First-principles data

compound & system & method & enthalpy of mixing from the two-dimensional end members In2Ga2S3Se and In2Al2S3Se of the same structure type [meV atom⁻¹] \\
\hline
In4Al3GaS6Se2 & isolated sheet & PET-OMat-S (machine-learned potential) & 4.997 \\